DFT results

Within GGA-PBEsol, a Ni atom occupying a Pt lattice site (12-fold site) in CaPt7Bi2P2 [I4/mmm] (1 in 14) is found to have a DOS within ~0.4 eV of E_F of 0.397 states/eV per atom.